Simulation summary

formula & space group & system & functional & remark & result \\
\hline
4H-SiC & - & Hg$_{Si}$, 4H polytype, charge 0, spin 1, on the hexagonal site of Si, about Cs symmetry, nucleus: C with 4 Si at 1.88 to 1.89 Å, 2.88 Å from the atom with the most spin, mean of 2 alike & DD-PBE0 on HSE06 geometries & - & ¹³C isotropic hyperfine parameter a$_{iso}$ 6.74 MHz; ¹³C anisotropic hyperfine parameter b (A∥ = a + 2b) 2.56 MHz; spin density integrated over the atom's Voronoi cell 0.046 electrons \\
C & No. 227 & Mg$_{C}$–Ge$_{C}$, charge -1, spin 1/2, about Cs symmetry, nucleus: C with 4 C at 1.52 to 1.55 Å, 4.27 Å from the atom with the most spin & r2SCAN on HSE06 geometries & in a test radical the isotropic part was over 25% off the all-electron value & ¹³C isotropic hyperfine parameter a$_{iso}$ 21.8 MHz; ¹³C anisotropic hyperfine parameter b (A∥ = a + 2b) 1.15 MHz \\